Simulation summary

| formula | symmetry | system | functional | remark | work function [eV] |
|---|---|---|---|---|---|
| TiTaPtAl3 | Amm2 | (110) surface, 8.2 Å film | HSE06 | - | 4.2 |
| Zr$_2$CoGa$_3$(10$\bar{1}$0) | P6$_3$/mmc | t$_{film}$ = 4.5 Å | EV93 | - | 3.2 |
| Ti$_2$NiAl(1 0 0) | I4/mmm | t$_{film}$ = 10.3 Å | r²SCAN | - | 4.1 |
| NbAu$_4$ | - | (0001)-oriented film, ~12 Å thick ({111} of the parent cubic lattice) | WC | - | 5.1 |
| CaAu$_2$Si$_2$ | - | (100)-oriented film, slab thickness of about 11 Å | r²SCAN | - | 4.3 |
| TiVZn4 | P4/mmm | (101) surface, 10.6 Å film | r²SCAN | - | 4.4 |
| Ba$_8$Mg(1 0 1) | I4/mmm | t$_{film}$ = 9.0 Å | GGA-PBEsol | - | 2.4 |
| TiPdNiGa(1 1 0) | F$\bar{4}$3m | t$_{film}$ = 4.2 Å | MVS | - | 4.3 |
| Ta$_2$WMn(1 1 0) | Fm$\bar{3}$m | t$_{film}$ = 6.6 Å | HISS | doubtful | 4.9 |
| Ta$_2$Mo$_3$(1 0 1) | P4/mmm | t$_{film}$ = 12.5 Å | r²SCAN | - | 3.6 |
| Mg$_4$La$_2$PtPd(0 1 0) | Amm2 | t$_{film}$ = 8.5 Å | HSE06 | - | 3.2 |
| HfNi6Ge6 | P6/mmm | (10-11) surface, 7.6 Å film | r²SCAN | - | 4.7 |